Calculated properties

Task: estimate the r2SCAN result for Cu3Ag [C2/m].
Answer: permittivity at 633 nm (ε1) -11 and permittivity at 633 nm (ε2) 6.6

Q: What does r2SCAN with spin–orbit coupling give for YBr2Cl [C2/m]?
A: The valence spin splitting is 0.00 meV, the valence spin splitting coefficient α is 0.00 eV Å, the conduction spin splitting is 0.00 meV and the conduction spin splitting coefficient α is 0.00 eV Å.

Task: estimate the r2SCAN+rVV10 result for Tb(NO3)3 [P21/c].
Answer: elastic constant (C46) -0.6 GPa

Q: What does r2SCAN give for ErZn5 [P63/mmc]?
A: The nearest neighbours (Zn–Zn) is 2.45 Å and the nearest neighbours (Er–Zn) is 3.02 Å.

Task: estimate the r2SCAN+rVV10 result for C17H15NO4 [P1].
Answer: electron mass (at 9° from the normal to the bc plane) 5.6 m_e, electron mass (at 17° from [01−1]) 8.7 m_e and electron mass (at 14° from [011]) 24 m_e

Task: estimate the r2SCAN result for CaBi2O4 [C2/m].
Answer: gap slope with pressure -29.9 meV/GPa, computed gap slope with log volume 1.38 eV and hydrostatic bulk modulus 46.2 GPa

Q: What does r2SCAN give for Y2CrPt9 [P4/mmm]?
A: The nearest neighbours (Cr–Pt) is 2.74 Å, the nearest neighbours (Pt–Pt) is 2.74 Å and the nearest neighbours (Y–Pt) is 2.86 Å.

Q: What does r2SCAN give for Ba2AuIn12 [P4/nbm]?
A: The electrons per atom (filled shells, Ba 5p) is 5.9, the band centre from the Fermi level (filled shells, Ba 5p) is -14.01 eV, the electrons per atom (filled shells, Au 5d) is 9.5, the band centre from the Fermi level (filled shells, Au 5d) is -5.21 eV, the electrons per atom (filled shells, In 5s) is 1.2 and the band centre from the Fermi level (filled shells, In 5s) is -5.43 eV.

Q: What does r2SCAN give for Pt3Ga2Bi [Cmcm]?
A: The mean Bader charge (Pt) is -0.77 e, the mean Bader charge (Ga) is 0.79 e and the mean Bader charge (Bi) is 0.73 e.

Task: estimate the r2SCAN+rVV10 result for C14H14F3NO3 [P-1].
Answer: energy above hull 262 meV/atom, cohesive energy 4.88 eV/atom and density 1.59 g/cm³

Q: What does r2SCAN+U give for CdNi4O8 [R-3m]?
A: The energy above hull is 53 meV/atom and the density is 5.20 g/cm³.

Task: estimate the r2SCAN result for AgRuO3 [Pmmm].
Answer: colour CIELAB (L*) 65, colour CIELAB (a*) -1, colour CIELAB (b*) -3 and colour CIELAB (C*) 3

Task: estimate the r2SCAN result for Ba3Pt4Ga2 [C2/m].
Answer: absorption of a small sphere in water (400 to 700 nm) 18 μm²/μm³ and absorption of a small sphere in water (700 to 1350 nm) 6.7 μm²/μm³

Q: What does r2SCAN give for Ba2AgZn [P4/mmm]?
A: The mean Bader basin volume (Ba) is 30.8 Å³, the mean Bader basin volume (Ag) is 38.0 Å³ and the mean Bader basin volume (Zn) is 36.2 Å³.

Q: What does r2SCAN give for Sc2HfIn [P21/m]?
A: The computed band gap is 0.0 eV.

Q: What does r2SCAN give for Sc4Cu2AuAl [R-3m]?
A: The unscreened plasma energy of free electrons is 3.69 eV, the least unscreened plasma energy over polarisations is 3.24 eV, the lowest plasmon is 13.24 eV, the plasmonic quality −ε1/ε2 at 633 nm is 0.02, the sunlight absorbed by an opaque piece is 46 % and the daylight through a 10 nm film is 35 %.

Task: estimate the r2SCAN+rVV10 result for BaGe3Se4 [Pm].
Answer: formation energy -0.7 eV per atom

Q: What does r2SCAN give for Co10GeB3 [Fm-3m]?
A: The volume is 10 Å³ per atom.

Q: What does r2SCAN+rVV10 give for C14H16N2S [P-1]?
A: The electron density of states mass is 8.7 m_e, the effective density of conduction states at 300 K is 6.5e+20 per cm³, the distance to the next conduction band is 0.00 eV, the hole mass is 6.6 m_e, the hole density of states mass is 6.4 m_e and the effective density of valence states at 300 K is 4e+20 per cm³.

Task: estimate the r2SCAN result for Tb3Co2Ge4 [C2/m].
Answer: elastic constant (C11) 154 GPa, elastic constant (C12) 84.9 GPa, elastic constant (C13) 42.8 GPa, elastic constant (C22) 189 GPa, elastic constant (C23) 39.3 GPa and elastic constant (C33) 211 GPa

Task: estimate the r2SCAN+U+rVV10 result for NiPNO5 [Pmn21].
Answer: electron mass (along c) 4.3 m_e

Task: estimate the r2SCAN result for Pd12AgBi3 [P4/mmm].
Answer: computed band gap with spin-orbit coupling 0.00 eV

Q: What does r2SCAN give for BaMgIrZn2 [P4/mmm]?
A: The formation energy is -0.3 eV per atom.

Q: What does r2SCAN shifted to the HSE06 gap give for chalcopyrite AgInS2 [I-42d]?
A: The computed onset above band gap is 0.11 eV, the onset of direct absorption at 10 per μm is 2.84 eV, the direct absorption at 589 nm is 5.8 per μm and the efficiency of an ideal solar cell 0.5 μm thick by direct absorption is 29.0 %.

Task: estimate the r2SCAN result for Co3Ni [P21/m].
Answer: states at the Fermi level per eV per atom of its element (Co 3d) 0.54 and states at the Fermi level per eV per atom of its element (Ni 3d) 0.49

Task: estimate the r2SCAN+rVV10 shifted to the HSE06 gap result for KCaSbI6 [P312].
Answer: refractive index at 589 nm (across c) 2.40 and refractive index at 589 nm (along c) 2.36

Task: estimate the r2SCAN+rVV10 result for Ag3PuI2Cl6 [C2/m].
Answer: nearest neighbours (Pu–Cl) 2.61 Å, nearest neighbours (Ag–Cl) 2.78 Å and nearest neighbours (Ag–I) 2.78 Å

Task: estimate the r2SCAN result for CeNiSi [I41md].
Answer: magnetisation 0.12 T and spin polarisation at Fermi level 38 %

Task: estimate the r2SCAN+rVV10 result for CuAsS2 [Pnma].
Answer: mean electron effective mass 0.45 electron masses

Task: estimate the r2SCAN+rVV10 result for Ba6Pb2NF [Fm-3m].
Answer: colour CIELAB (L*) 70, colour CIELAB (a*) 0.00, colour CIELAB (b*) 4 and colour CIELAB (C*) 4

Task: estimate the r2SCAN+U result for BeCoSi2O6 [Ibam].
Answer: mean Bader basin volume (Be) 1.4 Å³, mean Bader basin volume (Co) 12.4 Å³, mean Bader basin volume (Si) 2.8 Å³ and mean Bader basin volume (O) 17.3 Å³

Q: What does r2SCAN give for K3Tb(PO4)2 [P21/m]?
A: The electrons per atom (filled shells, O 2p) is 5.1 and the band centre from the valence band top (filled shells, O 2p) is -2.41 eV.